{"formula": "hexagonal LaGd3", "sg": "P6_3/mmc, #194", "xc": "DFT (r2SCAN)", "largest atomic moment [μB]": 7.61, "magnetisation [T]": 2.02, "size of the spin polarisation at Fermi level [%]": 22, "lead of parallel spins over the best other order [meV per magnetic atom]": 7}
{"formula": "(0001) rhombohedral Ta2Cr2C3 surface", "sg": "R-3m, #166", "xc": "DFT (r2SCAN)", "remark": "on (0001), with the saddle 0.07 eV below the gas", "barrier to splitting gaseous H2O in r2SCAN [eV]": 0.00}
{"formula": "BiNiSe", "sg": "P213", "xc": "DFT (r2SCAN)", "density [g/cm³]": 9.57, "energy above competing phases [meV/atom]": 14, "cohesive energy [eV/atom]": 3.40, "states at Fermi level [per eV per atom]": 0.46}
{"formula": "rhombohedral Sr8Ca18HgO27", "sg": "R-3m, #166", "xc": "G0W0 with spin-orbit coupling", "theoretical band gap [eV]": 4.28}
{"formula": "Ti3GeO8", "sg": "Immm", "xc": "HSEsol", "volume [Å³/atom]": 9.8}
{"formula": "Ag2GaAlTe4", "sg": "I-4", "xc": "DFT (r2SCAN)", "theoretical least direct gap [eV]": 1.16}
{"formula": "orthorhombic Mg2GeS4", "sg": "Pnma, #62", "xc": "DFT (r2SCAN)", "density [g/cm³]": 2.87, "energy above competing phases [meV/atom]": -38, "cohesive energy [eV/atom]": 3.90}
{"formula": "monoclinic Cu2Ga2Te3S", "sg": "C2, #5", "case": "native sulfur interstitial (S_i)", "xc": "the study of a defect in HSE06 (with r2SCAN+rVV10's lattice and size correction)", "defect's acceptor level by HSE06, above the valence-band top [eV]": 1.43, "defect's deepest level by HSE06, from the nearer band edge [eV]": 0.13}
{"formula": "ScHf2Sb", "sg": "Cmcm", "xc": "DFT (r2SCAN)", "elongation of the equilibrium shape": 1, "flatness of the equilibrium shape": 1.5, "share of the equilibrium shape on its main form of face [%]": 40.4, "mean surface energy of the equilibrium shape [J/m²]": 1.31, "formation energy of a 5 nm particle [eV per atom]": -0.350, "sphericity of the equilibrium shape": 0.89}
{"formula": "CuGa7Al8Sb16", "sg": "P1", "xc": "HSEsol", "volume [Å³/atom]": 28.1}
{"formula": "orthorhombic Ta3SiTe6", "sg": "Pnma, #62", "xc": "r2SCAN+rVV10", "energy of formation [eV/atom]": -0.45}
{"formula": "(131) monoclinic Y6GaTe3Se2 surface", "sg": "C2/m, #12", "xc": "r2SCAN+rVV10", "work function [eV]": 3.09}